{"formula": "Na3AgSe2", "sg": "R-3c, #167", "xc": "DFT-HSE06", "calculated minimum direct band gap [eV]": 3.14}
{"formula": "CsCl-type NdZn", "xc": "DFT-r2SCAN", "calculated density [g/cm3]": 7.05, "E_compound − E_competing phases [meV per atom]": -15, "DOS(E_F) [per eV per atom]": 1.05}
{"formula": "Bi2ZnO2Cl4", "sg": "P-4m2", "xc": "r2SCAN+rVV10", "calculated density [g/cm3]": 5.92, "atomisation energy per atom [eV atom⁻¹]": 3.43}
{"formula": "Pt2BrCl3", "sg": "P21", "xc": "r2SCAN+D4", "ΔH_f [eV atom⁻¹]": -0.49}
{"formula": "LiLuO2", "sg": "I4_1/amd, #141", "xc": "DFT-r2SCAN", "calculated electronic band gap [eV]": 4.64}
{"formula": "ReCo2Be20", "sg": "Fd-3m, #227", "xc": "DFT-r2SCAN", "ΔH_f [eV atom⁻¹]": -0.13}
{"formula": "Rb2Ac2SeS3", "sg": "P3m1, #156", "xc": "r2SCAN+rVV10", "average volume per atom [Å^3/atom]": 33.3}
{"formula": "BaCdOTe", "sg": "P6_3mc, #186", "xc": "HSEsol", "magnetic moment [μB per atom]": 0.00}
{"formula": "cobalt tellurite", "sg": "Pnma, #62", "case": "double counting: following, kelvin: 600", "xc": "PBEsol+DMFT at 600 K, paramagnetic", "PM-phase electronic gap within DMFT [eV]": 3.7, "largest screened local moment along one axis from paramagnetic DMFT [μB]": 2.9, "highest DMFT-calculated instantaneous local moment along the quantization axis [μB]": 2.90}
{"formula": "α-quartz-type boron arsenate", "xc": "DFT-HSE06", "magnetic moment [μB per atom]": 0.00}
{"formula": "RbCoI4", "sg": "P-1, #2", "xc": "r2SCAN+U+rVV10", "maximum atomic magnetic moment μ_max [μB]": 2.56, "net magnetization [T]": 0.00}
{"formula": "manganese(III) arsenate", "sg": "P2_1/c, #14", "xc": "DFT-r2SCAN", "maximum atomic magnetic moment μ_max [μB]": 3.26, "net magnetization [T]": 0.00, "min(E_non-FM) − E_FM [meV per magnetic atom]": -6.6}
{"formula": "cobalt tetrafluoride", "sg": "P2_1/c, #14", "case": "element: Li", "xc": "r2SCAN+U", "average Li intercalation voltage [V]": 6.64, "theoretical specific capacity for lithium insertion [mAh/g]": 97}
{"formula": "MgZrN2", "sg": "I41/amd", "case": "gap: HSE06, wavelength: 589, thickness: 500", "xc": "DFT-r2SCAN", "calculated Kane energy parameter of the lowest vertical band-to-band transition [eV]": 0.00}
{"formula": "magnesium telluride", "sg": "F-43m, #216", "observed": "MgTe (phase not stated): formation enthalpy = -209.3 kJ/mol (298.15 K)", "xc": "r2SCAN+rVV10", "ΔH_f [eV atom⁻¹]": -1.03}
{"formula": "SrHg2InTe4", "sg": "P222", "xc": "DFT-r2SCAN", "average volume per atom [Å^3/atom]": 33.9}